DFT results

HSE06-D3(BJ)//r²SCAN+rVV10 gives H2O adsorbed on a full inhibitor layer of acetic acid (bound by AcOH + OH* → C2H3O2* + H2O; 0.7 per nm²) on methylated a-SiO$_2$ slab modeling SiOCH, bearing 2.8 Si-CH$_3$ groups and 1.4 OH groups per nm² (1.45 nm² periodic slab model) (remark: r2SCAN+rVV10 missed its lab check on layers' densities and losses; one patch of a glass that a learned potential made; the slab may have a lower form) a molecular adsorption energy (negative if bound) of -0.50 eV.